DFT results

crystal	symmetry	theory	ΔEf [eV atom⁻¹]
AlNdO₆Te	P3̄1c	r2SCAN+rVV10	-2.62